Computed values

At the r2SCAN level, substitutional oxygen on the carbon site complexed with the oxygen interstitial (O_C–O_i) in 4H-silicon carbide (4H polytype, charge 0, C1 but nearly Cs symmetry, atom: one of the defect's two O, with 2 Si as neighbours) shows a largest wavenumber from the one-atom partial Hessian (rest of the lattice frozen) of 998 1/cm, an Einstein-oscillator wavenumber ν̃_E for one atom vibrating along its second-stiffest axis in an otherwise rigid lattice of 536 1/cm and a ν̃_E (softest axis, all other atoms fixed) of 316 1/cm.